We ran DFT-r2SCAN on GeSi10C (P3m1) (remark: without LO-TO splitting) and found that its top zone-centre optical mode is 736 cm⁻¹.

When the Sr-Y-Pt-Ga compound SrYPt2Ga2 (No. 164) is calculated with MACE-MPA-0 (machine-learned potential) (remark: without LO-TO splitting), the top zone-centre optical mode is 180 cm⁻¹.